α-cristobalite SiO2(101) with 4.9 single silanols per nm², band of the twist of CH2 bonded to two C (mixed with the bend of CH bonded to two C and Ir; wag of CH2 bonded to two C; 5 modes per cell) at the reacting site after the step O-H* + Ir(EtCp)(cod) → O-Ir(cod)* + EtCpH (cod = 1,5-cyclooctadiene), 1.6 nm² cell / r2SCAN+rVV10 (remark: not checked against measurements; the product may have lower forms) / absolute IR intensity A per cell (E-field perpendicular to the surface): 8.5 km/mol